La,F-codoped t-Hf0.5Zr0.5O2 (P42/nmc) with 6.25% La on the cation sublattice and 3.12% F on the anion sublattice (zero pressure, one Hf15Zr15La2O62F2 SQS) was studied in HSE06 on r2SCAN+rVV10 geometries (remark: the same calculation in r2SCAN+rVV10 missed its lab check), where its energy difference from the polar Pca2_1 phase, E − E(Pca2_1) equals 42.7 meV per formula unit. Within RPBE on rescaled r2SCAN geometries, a free-standing 3.13 nm thick (100) film of RhAl in Pm-3m (21 atomic layers, both faces Al-terminated, 300 K, current along [010]) (remark: not checked against measurements) is found to have a ballistic-limit G/W (chemical potential shift Δμ = -0.2 eV) of 18.7 G₀/nm, a ballistic-limit G/W (chemical potential shift Δμ = -0.1 eV) of 20.1 G₀/nm, a ballistic-limit G/W (chemical potential shift Δμ = +0.1 eV) of 24.8 G₀/nm and a ballistic-limit G/W (chemical potential shift Δμ = +0.2 eV) of 27.9 G₀/nm. Within scalar-relativistic LDA, the Ar + V system (two neutral atoms in free space) (most stable electronic state found, E = 0 for the dissociated atoms) (remark: not checked against measurements) is found to have an interatomic potential at 0.5 Å of 861.5 eV, an interatomic potential at 0.6 Å of 512.0 eV, an interatomic potential at 0.7 Å of 310.4 eV, an interatomic potential at 0.8 Å of 185.0 eV, an interatomic potential at 0.9 Å of 113.9 eV and an interatomic potential at 1 Å of 75.13 eV. A Si dopant on a Ga site complexed with a vacancy on the Ga sublattice in β-Ga2O3 in C2/m, #12 (lowest-energy state along the hop path) was studied in DFT-HSE06 (remark: depends on the cell's size; a rival form or path lies close; not checked against measurements), where its V_rel (q = -2, E_F = VBM) equals -4.4 Å³ and its charge-state -2 relaxation volume, Fermi level pinned to the conduction band edge equals -19.2 Å³. the decomposition of surface-bound CH2 to surface-bound CH and hydrogen adatom on Mo(110) was studied in r2SCAN+rVV10//rev-vdW-DF2 (remark: the same calculation in rev-vdW-DF2 missed its lab check), where its forward activation barrier from the adsorbed reactant equals 0.16 eV. a free pair of neutral neon atoms (most stable electronic state found, E = 0 for the dissociated atoms) was studied in scalar-relativistic MP2 (remark: the same calculation in r2SCAN missed its lab check on noble gases' repulsion below 80 eV), where its interatomic potential at 0.8 Å equals 66.73 eV, its interatomic potential at 0.9 Å equals 51.08 eV, its interatomic potential at 1 Å equals 36.40 eV, its interatomic potential at 1.1 Å equals 23.83 eV, its interatomic potential at 1.2 Å equals 15.11 eV and its interatomic potential at 1.3 Å equals 9.526 eV. Within DFT-r2SCAN, an O atom (bonded to 1 In and 3 Zn; 2.71 Å from the defect) at an O vacancy (charge +2; the missing O was bonded to 1 In and 2 Zn; nearest metals Zn at 2.2 Å, In at 2.6 Å, Zn at 2.9 Å, Zn at 3.2 Å and In at 3.2 Å) in amorphous In-Ga-Zn oxide (In:Ga:Zn = 3:1:2) (remark: such values missed their lab check; a learned potential made the glass) is found to have a ¹⁷O quadrupolar coupling constant C_Q of -2.21 MHz and an asymmetry parameter η of the electric field gradient tensor of 0.05. Within r2SCAN with HSE06 band edges, Mg on Nb's site in ferroelectric LiNbO3 in R3c (remark: a further charge may be stable) is found to have a highest stable defect charge state of 2 e and a minimum stable charge q_min of -3 e. Ti on B's site at the coherent twin boundary on (111) in BN in F-43m (a rotation twin, charge +1) was studied in PBEsol on r2SCAN geometries (remark: not checked against measurements), where its dopant segregation energy at the site closest to the fault plane, taken from the side of the polar fault with the lower dopant energy, negative values meaning segregation is favored equals -0.038 eV and its dopant segregation energy at the most favorable site near the fault, taken from the side of the polar fault with the lower dopant energy, negative values meaning segregation is favored equals -0.363 eV. Within RPBE//rev-vdW-DF2, *Al(CH2CHCH2)I2 → *Al(CH2CHCH2)I + *I on the Al/Ir-terminated IrAl(110) facet is found to have a forward activation barrier from the adsorbed reactant of 0.24 eV and a transition-state level on the energy profile, with the gas-phase reactant as zero of -1.70 eV. Ga-doped m-Hf0.5Zr0.5O2 (P21/c), 18.8 cat% Ga, with 4.69% compensating O vacancies (zero pressure, one Hf13Zr13Ga6O61 SQS) was studied in DFT-r2SCAN (remark: the cell is held, and may deform if free), where its one third of the trace of the static dielectric tensor at fixed strain equals 17.9, its minimum principal value of the static relative permittivity tensor at fixed strain equals 16.2, its intermediate principal component of the static permittivity tensor (clamped) equals 18.3 and its largest principal static ε_r at constant strain equals 19.2. Within HSE06-D3(BJ)//r2SCAN+rVV10 with a ωB97M-V cluster correction, the reaction Cl* + H* → HCl(g) (recombinative desorption) at the two atoms of one dimer (Si-Cl and Si-H) on H-terminated Si(001)-(2×1) except at the reaction site (2.36 nm² supercell) (remark: not checked against measurements) is found to have a ΔE_rxn (separated products) of 3.12 eV. Within r2SCAN + SOC, CaAu5 in F-43m (r2SCAN structure) is found to have a mean Fermi velocity v_F of 7.70 ×10⁵ m/s. Within harmonic transition-state theory on optB88-vdW//rev-vdW-DF2, the elementary step cyclo[CH2CH2CH2CH2CH2CH]* → cyclo[CH2CH2CH2CH2CHCH]* + H* on the Ir(211) surface (remark: the same calculation in rev-vdW-DF2 missed its lab check on barriers) is found to have a 200 °C forward rate constant, log10(k/s⁻¹) of 10.3, a 300 °C forward rate constant, log10(k/s⁻¹) of 10.8, a 400 °C forward rate constant, log10(k/s⁻¹) of 11.2 and a log₁₀(k_−1/s⁻¹), reverse step, per site with θ = 1 for each reacting adsorbate, T = 300 °C of 4.1. Within transition-state theory on ωB97M-V//PBE0-D3(BJ), the gas-phase reaction Ti(NMe2)3(O2CH) → TiH(NMe2)3 + CO2 (remark: not checked against measurements) is found to have a log10 of the first-order rate coefficient at the high-pressure limit, in s⁻¹, at 200 °C of -6.0, a log10 of the first-order rate coefficient at the high-pressure limit, in s⁻¹, at 300 °C of -2.6 and a log10 of the first-order rate coefficient at the high-pressure limit, in s⁻¹, at 400 °C of -0.2. An O atom (bonded to 2 In and 1 Zn; 3.55 Å from the defect) at interstitial H (charge -1; as a hydroxyl; nearest metals Ga at 2.5 Å, Zn at 2.5 Å, In at 2.7 Å, Zn at 3.0 Å and In at 3.1 Å) in reduced-density amorphous InGaZnO4 (ρ = 5.24 g cm⁻³) was studied in DFT-r2SCAN (remark: such values missed their lab check; a learned potential made the glass; it may ionize in a larger cell; metals trap two of the electrons, and in HSE06 such forms are almost never as stable as charge +1; includes a lasting rearrangement of the glass), where its ¹⁷O quadrupolar coupling constant C_Q equals 5.84 MHz and its asymmetry parameter η of the electric field gradient tensor equals 0.55. Within ωB97M-V//ωB97X-D3(BJ), the gas-phase dissociation Ru(dmbd)(CO)3⁻ (rearranged) → Ru(CO)3⁻ + dmbd (dmbd: 2,3-dimethylbutadiene) (remark: not checked against measurements) is found to have a D(0 K) of 1.43 eV. Within HSE06 + transition-state theory with a kT/h prefactor, a Si dangling bond (backed by three Si, a centre of the Pb family) near the interface of SiO2 on Si(001), model 2 (1.2 Å into the Si from interface 2, total charge 0, reaction: Si-H + H2O → Si-OH + H2) (remark: one path at one site in one model; a route with other bond changes is lower; not checked against measurements) is found to have a log10 of the zero-point-energy-corrected forward reaction frequency in Hz (s⁻¹) at 125 °C of -9.1, a log10 of the zero-point-energy-corrected forward reaction frequency in Hz (s⁻¹) at 400 °C of 0.1, a log10 k_r (s⁻¹, ZPE-corrected, T = 125 °C) of -13.5 and a log10 k_r (s⁻¹, ZPE-corrected, T = 400 °C) of -2.5. Within DFT-HSE06, Sn on Zn's site in zinc-blende ZnS in F-43m (net spin 1 μB at charge +1 and 0 μB at charge 0) (remark: such values missed their lab check) is found to have a PL band width W(0 K) for electron capture by the +1 state of 0.21 eV and a PL FWHM (0 K, hole capture, initial charge 0) of 0.24 eV. A Ga atom (bonded to 4 O at 1.83 to 1.91 Å) in a-In–Ga–Zn–O with cation ratio In:Ga:Zn = 4:2:3 (non-defective cell, melt-quench realization 5) was studied in DFT-r2SCAN (remark: such values missed their lab check; a learned potential made the glass), where its ⁷¹Ga quadrupolar coupling constant C_Q equals -13.4 MHz and its asymmetry parameter η of the electric field gradient tensor equals 0.28. Within DFT-PBEsol, strontium-doped HfO2 in the polar Pca2_1 phase, Sr on 3.12% of cation sites with compensating V_O on 1.56% of O sites (epitaxially strained to the (001) plane of the polar phase at -2% biaxial strain, in its own lowest-energy orientation, single Hf31SrO63 SQS) (remark: not checked against measurements) is found to have a shortest pseudocubic lattice parameter of 4.922 Å, an intermediate pseudocubic lattice constant of 5.135 Å and a longest pseudocubic lattice constant of 5.260 Å. Within r2SCAN with semicore states, a Ga atom (bonded to 5 O at 1.86 to 2.12 Å) in a-In–Ga–Zn–O with cation ratio In:Ga:Zn = 2:3:1 (non-defective cell, melt-quench realization 1) (remark: such values missed their lab check; a learned potential made the glass) is found to have a ⁷¹Ga quadrupolar coupling constant C_Q of 9.9 MHz. Within DFT-r2SCAN, interfacial Cl at coincident Mo(110)/3C-SiC(111) (Si-terminated) (solute substitution for Mo at a distance of 1.5 Å from the interface plane, one solute per 0.84 nm², 6:5 surface-cell coincidence, 19.5° rotation, strain on SiC 2.3% and 0.2%) (remark: not checked against measurements; an idealized interface, with no sites tried inside the SiC) is found to have an E_seg vs. substitutional solute in bulk Mo (E_seg < 0: segregation favored) of -2.19 eV. Ruddlesden-Popper Ba3Ti2O7 ((001) film at -2% biaxial strain, space group I4/mmm, the ideal Ruddlesden-Popper cell's axes a ≤ b, single domain at 0 K and fixed strain) was studied in DFT (LDA) (remark: the same calculation in r2SCAN+rVV10 missed its lab check), where its lowest principal value of the static dielectric constant κ equals 33.4, its intermediate principal static dielectric constant equals 87.3 and its highest principal value of the static permittivity tensor equals 88.8.